Q: What does DFT-r2SCAN give for a Zn atom (bonded to 4 O at 1.86 to 2.13 Å) in amorphous Ga-Zn-O with Ga:Zn = 1:2 (defect-free, quenched sample 3) (remark: such values missed their lab check; a learned potential made the glass)?
A: The QCC C_Q for Zn-67 is -30.8 MHz and the electric field gradient asymmetry parameter is 0.51.

Q: What does DFT-r2SCAN give for an O atom (bonded to 2 In and 1 Ga; to 3 In and 1 Ga without the defect; 3.02 Å from the defect) at an O vacancy holding one H (charge -1; as H on metal; the missing O was bonded to 2 In and 1 Ga; nearest metals In at 1.6 Å, Ga at 1.8 Å, In at 2.2 Å, In at 3.5 Å and In at 3.5 Å) in amorphous In-Ga-O with In:Ga = 2:1 (remark: such values missed their lab check; a learned potential made the glass; it may ionize in a larger cell; metals trap two of the electrons, and in HSE06 such forms are almost never as stable as charge +1)?
A: The ¹⁷O quadrupole coupling C_Q (eQV_zz/h) is 3.47 MHz and the electric field gradient asymmetry parameter is 0.65.

Task: estimate the TASK result for nitrogen interstitial close to the amorphous HfO2/amorphous In3GaZn2O8 interface (0.6 Å into the amorphous In3GaZn2O8 from interface 2, bonded to 2 O at charge +3, bonded to 2 Hf + 1 In + 1 O at charge -1) (remark: one site in one model; includes a wider rearrangement of the stack; not converged with the cell's size; the same calculation in HSE06 missed its lab check).
Answer: effective correlation energy U for defect charge q = +2 0.00 eV, effective correlation energy U for defect charge q = +1 -0.83 eV and effective correlation energy U for defect charge q = 0 1.43 eV

Task: estimate the HSE06 ΔSCF on r2SCAN geometries result for a Zn atom (neighbours O at 1.92, 1.94 and 2.03 Å; H at 1.77 Å; nearest metal Zn at 2.73 Å; 1.77 Å from the defect) at an O vacancy holding one H (charge +1; as H on metal; the missing O was bonded to 1 In and 3 Zn; nearest metals Zn at 2.0 Å, In at 2.2 Å, Zn at 2.3 Å, In at 3.0 Å and Zn at 3.1 Å) in amorphous In-Zn-O with In:Zn = 1:1 (remark: not checked against measurements; a learned potential made the glass; includes a lasting rearrangement of the glass; without the cell's charged background, about 0.2 eV higher per unit of positive charge).
Answer: ΔBE(Zn 2p) relative to the Zn mean in the defect-free film 0.23 eV